DFT results

[PET-OMAD-S (machine-learned potential)] hexagonal CsBr [P63/mmc], initialized in the wurtzite phase: total energy with respect to the CsCl structure type = 35.06 meV/atom